Simulation summary

Crystal  Symmetry  Theory  Result
monoclinic Te₃ThTl₂  C2/m, no. 12  r²SCAN+rVV10  lattice thermal conductivity along a at 300 K by the Boltzmann equation in r2SCAN 0.86 W/(m K); lattice thermal conductivity along b at 300 K by the Boltzmann equation in r2SCAN 0.73 W/(m K); lattice thermal conductivity along c at 300 K by the Boltzmann equation in r2SCAN 0.70 W/(m K); free path beyond which half of the heat is carried at 300 K by the Boltzmann equation in r2SCAN 21.1 nm; mean lattice thermal conductivity with one isotope of each element at 300 K by the Boltzmann equation in r2SCAN 0.75 W/(m K); share of the heat-carrying phonons' scattering that is by four-phonon collisions at 300 K by the Boltzmann equation in r2SCAN 16.0 %
monoclinic Cu₃Pd₄  C2/m, no. 12  r²SCAN  density 10.77 g/cm³; energy above competing phases 23 meV/atom; cohesive energy 4.10 eV/atom; states at Fermi level 0.73 per eV per atom